DFT results

crystal	space group	system	theory	result
CsKIn2Sb8	C2, monoclinic	-	AMSET without the carriers' screening of phonons (r2SCAN's bands fitted to HSE06's, with spin-orbit coupling)	AMSET electron drift mobility at T = 600 K 37 cm²/Vs; AMSET thermopower at n = 10¹⁹ cm⁻³ and T = 600 K -455 μV K⁻¹; AMSET electron mobility along the second-best axis at 600 K 33 cm²/Vs; 1/τ_POP (electrons, pure crystal, 600 K) 78.0 per ps; fraction of electron scattering due to polar phonons in the pure crystal at 600 K 84 %; σ (AMSET, n_e = 10¹⁹ cm⁻³, T = 600 K) 48 S/cm
Cu2AgSnP7	P21/m, monoclinic	temperature: 600, bands: hse06, carriers: electrons, doping: 19	AMSET without the carriers' screening of phonons (r2SCAN's bands fitted to HSE06's, with spin-orbit coupling)	AMSET electron drift mobility at T = 600 K 188 cm²/Vs; AMSET electron mobility along the second-best axis at 600 K 165 cm²/Vs; fraction of electron scattering due to polar phonons in the pure crystal at 600 K 78 %; 1/τ_POP (electrons, pure crystal, 600 K) 13.3 per ps; electron mobility at n = 10¹⁹ cm⁻³ and 600 K (AMSET) 108 cm²/Vs; σ (AMSET, n_e = 10¹⁹ cm⁻³, T = 600 K) 173 S/cm
In5As3Se3	Pmm2, orthorhombic	-	AMSET without the carriers' screening of phonons (r2SCAN's bands fitted to HSE06's, with spin-orbit coupling)	AMSET electron drift mobility at T = 600 K 277 cm²/Vs; (S²σ)_max (n-type, T = 600 K, AMSET) 4.7 μW/(cm K²); AMSET thermopower at n = 10¹⁹ cm⁻³ and T = 600 K -122 μV K⁻¹; ZT at optimal n-type doping (T = 600 K, assumed κ_L) 0.24; AMSET electron mobility along the second-best axis at 600 K 269 cm²/Vs; 1/τ_POP (electrons, pure crystal, 600 K) 56.5 per ps
Cd3Te2S	P3m1, trigonal	-	AMSET without the carriers' screening of phonons (r2SCAN's bands fitted to HSE06's, with spin-orbit coupling)	AMSET electron drift mobility at T = 600 K 140 cm²/Vs; (S²σ)_max (n-type, T = 600 K, AMSET) 3.8 μW/(cm K²); AMSET thermopower at n = 10¹⁹ cm⁻³ and T = 600 K -152 μV K⁻¹; ZT at optimal n-type doping (T = 600 K, assumed κ_L) 0.19; AMSET electron mobility along the second-best axis at 600 K 136 cm²/Vs; 1/τ_POP (electrons, pure crystal, 600 K) 78.4 per ps
rock-salt PbTe	Fm-3m	-	AMSET without the carriers' screening of phonons (r2SCAN's bands fitted to HSE06's, with spin-orbit coupling)	AMSET electron drift mobility at T = 600 K 414 cm²/Vs; AMSET thermopower at n = 10¹⁹ cm⁻³ and T = 600 K -165 μV K⁻¹; AMSET electron mobility along the second-best axis at 600 K 414 cm²/Vs; 1/τ_POP (electrons, pure crystal, 600 K) 60.3 per ps; fraction of electron scattering due to polar phonons in the pure crystal at 600 K 94 %; σ (AMSET, n_e = 10¹⁹ cm⁻³, T = 600 K) 550 S/cm
InGaTe5	I-4, tetragonal	temperature: 600, bands: hse06, carriers: electrons, doping: 19	AMSET without the carriers' screening of phonons (r2SCAN's bands fitted to HSE06's, with spin-orbit coupling)	AMSET electron drift mobility at T = 600 K 67 cm²/Vs; AMSET electron mobility along the second-best axis at 600 K 45 cm²/Vs; fraction of electron scattering due to polar phonons in the pure crystal at 600 K 94 %; 1/τ_POP (electrons, pure crystal, 600 K) 76.0 per ps; electron mobility at n = 10¹⁹ cm⁻³ and 600 K (AMSET) 60 cm²/Vs; σ (AMSET, n_e = 10¹⁹ cm⁻³, T = 600 K) 96 S/cm
NbSe2I2	C2/m, monoclinic	temperature: 600, bands: hse06, carriers: electrons, doping: 19	AMSET without the carriers' screening of phonons (r2SCAN's bands fitted to HSE06's, with spin-orbit coupling)	AMSET electron drift mobility at T = 600 K 11 cm²/Vs; AMSET electron mobility along the second-best axis at 600 K 8 cm²/Vs; fraction of electron scattering due to polar phonons in the pure crystal at 600 K 90 %; 1/τ_POP (electrons, pure crystal, 600 K) 92.7 per ps; electron mobility at n = 10¹⁹ cm⁻³ and 600 K (AMSET) 8 cm²/Vs; σ (AMSET, n_e = 10¹⁹ cm⁻³, T = 600 K) 12 S/cm
barium diselenide	I4/mcm, tetragonal	temperature: 600, bands: hse06, carriers: electrons, doping: 19	AMSET without the carriers' screening of phonons (r2SCAN's bands fitted to HSE06's, with spin-orbit coupling)	AMSET electron drift mobility at T = 600 K 12 cm²/Vs; AMSET electron mobility along the second-best axis at 600 K 16 cm²/Vs; fraction of electron scattering due to polar phonons in the pure crystal at 600 K 92 %; 1/τ_POP (electrons, pure crystal, 600 K) 273.3 per ps; electron mobility at n = 10¹⁹ cm⁻³ and 600 K (AMSET) 11 cm²/Vs; σ (AMSET, n_e = 10¹⁹ cm⁻³, T = 600 K) 18 S/cm
Na2In2Bi2Sb5As	Pmn21, orthorhombic	-	AMSET without the carriers' screening of phonons (r2SCAN's bands fitted to HSE06's, with spin-orbit coupling)	AMSET electron drift mobility at T = 600 K 39 cm²/Vs; AMSET thermopower at n = 10¹⁹ cm⁻³ and T = 600 K -385 μV K⁻¹; AMSET electron mobility along the second-best axis at 600 K 45 cm²/Vs; 1/τ_POP (electrons, pure crystal, 600 K) 76.7 per ps; fraction of electron scattering due to polar phonons in the pure crystal at 600 K 83 %; σ (AMSET, n_e = 10¹⁹ cm⁻³, T = 600 K) 57 S/cm
PbSnSe2	P21/c	temperature: 600, bands: hse06, carriers: electrons, doping: 19	AMSET without the carriers' screening of phonons (r2SCAN's bands fitted to HSE06's, with spin-orbit coupling)	AMSET electron drift mobility at T = 600 K 43 cm²/Vs; AMSET electron mobility along the second-best axis at 600 K 41 cm²/Vs; fraction of electron scattering due to polar phonons in the pure crystal at 600 K 98 %; 1/τ_POP (electrons, pure crystal, 600 K) 111.0 per ps; electron mobility at n = 10¹⁹ cm⁻³ and 600 K (AMSET) 41 cm²/Vs; σ (AMSET, n_e = 10¹⁹ cm⁻³, T = 600 K) 65 S/cm
SrPt4As6	R-3	temperature: 600, bands: hse06, carriers: electrons, doping: 19	AMSET without the carriers' screening of phonons (r2SCAN's bands fitted to HSE06's, with spin-orbit coupling)	AMSET electron drift mobility at T = 600 K 158 cm²/Vs; AMSET electron mobility along the second-best axis at 600 K 166 cm²/Vs; fraction of electron scattering due to polar phonons in the pure crystal at 600 K 93 %; 1/τ_POP (electrons, pure crystal, 600 K) 29.3 per ps; electron mobility at n = 10¹⁹ cm⁻³ and 600 K (AMSET) 129 cm²/Vs; σ (AMSET, n_e = 10¹⁹ cm⁻³, T = 600 K) 207 S/cm